Computed values

Cu substituting for Co at the coincidence interface of B20 CoSi(001) with Ti-terminated TiN(111), one solute atom per 1.15 nm², matched at 6:15 surface cells, rotated by 0°, TiN strained by 1.5% and -2.4% by r2SCAN meta-GGA (remark: not checked against measurements; an idealized interface, with no sites tried inside the TiN; the host has moments that may be an artifact; the interface was relaxed in a higher electronic state; the conductor would break within itself first) → free-surface segregation energy (substitutional, bulk CoSi reference, solute on the CoSi fracture face, negative = binding) -0.91 eV